crystal	system	functional	remark	O 1s BE shift (initial state only) vs. mean O BE of the defect-free film [eV]	ΔE$_{B}$(O 1s, initial state) with respect to the same site in the defect-free cell [eV]
amorphous InGaZnO4 of low density (4.75 g/cm³)	O atom (of a hydroxyl; neighbours Ga at 1.92 Å (which has 4 O), Ga at 1.96 Å (4 O); H at 0.967 Å; 0.97 Å from the defect) at an O vacancy holding two H (charge +2; as one H on metal and a hydroxyl; the missing O was bonded to 2 In and 1 Ga; nearest metals Ga at 1.7 Å, In at 2.0 Å, In at 2.4 Å, Ga at 3.3 Å and Zn at 3.8 Å)	r²SCAN	not checked against measurements; a learned potential made the glass; without the cell's charged background, about 0.2 eV higher per unit of positive charge; with the core hole its sign may differ	1.52	1.90